First-principles data

compound; space group; functional; mean bond length between the Ti site and its 12 nearest neighbours [Å]
monoclinic TiIn; P21/m, #11; r2SCAN; 2.993
TiAl; P21/m; r2SCAN; 2.830